First-principles data

## 6R-TaS<sub>2</sub>
rev-vdW-DF2 results
interlayer sliding barrier: 2.51 meV/Å^2
interlayer sliding barrier (at the harder gap if there are two): 3.32 meV/Å^2